Computed values

PET-OMat-S (machine-learned potential) run on cubic Cd3SbI3 in Pm-3m finished: longitudinal speed of sound in a polycrystal = 2.930 km/s, transverse speed of sound in a polycrystal = 1.572 km/s, elastic Debye temperature = 161.4 K